Calculated properties

| Formula | Space group | Case | Theory | Remark | Result |
|---|---|---|---|---|---|
| w-aluminium nitride | - | Au_Al, neutral charge state, spin moment 2 μB, orientationally averaged | PBEsol (partly with r²SCAN force constants) + T-matrix and Boltzmann transport | the same calculation in r2SCAN missed its lab check; leaves out scattering by the defect's spin or reorientation; rough, as its electronic state depends on the k-points; sensitive to a small gap between the defect's levels | lattice thermal conductivity at 300 K for a defect concentration of 1 × 10¹⁷ cm⁻³ 309 W/(m K); lattice thermal conductivity at 300 K for a defect concentration of 1 × 10¹⁸ cm⁻³ 288 W/(m K); κ_lat(300 K) at a defect concentration of 1×10¹⁹ cm⁻³ 208 W/(m K); kph (300 K, defect conc. 1e20 cm⁻³) 79.7 W/(m K); κ_lat(300 K) at a defect concentration of 1×10²¹ cm⁻³ 16.7 W/(m K) |
| germanium (Ge) | Fd3̄m, #227 | zinc impurity on a germanium site at a pure-edge Lomer dislocation, Burgers vector 1/2⟨110⟩, line along ⟨110⟩, glide plane (001), core structure: 5/7 ring, one defect per 16.1 Å of line | HSE06 on r²SCAN geometries | the same calculation in r2SCAN missed its lab check in Si; an electronic state is unsure; the crystal between the cell's cores is strongly sheared | segregation energy to the dislocation for charge state -2, sign chosen so that positive means attraction 1.11 eV |
| hafnium(III) nitride (HfN) | Fm3̄m, #225 | Ca_Hf | optB86b-vdW on r²SCAN geometries | not checked against measurements | solution energy of Ca relative to bulk Ca and bulk Hf 0.38 eV |
| bare Ru(0001) | - | band of the scissor of CH2 bonded to C and three Ru (one mode per cell) at the reacting site before the step ZnEt* → Zn* + Et* (earlier: ZnEt2 dissociates at its bond to Et), 1.0 nm² cell | r²SCAN+rVV10 | not checked against measurements | IR band intensity per simulation cell (electric field along the surface normal) 0.0 km/mol |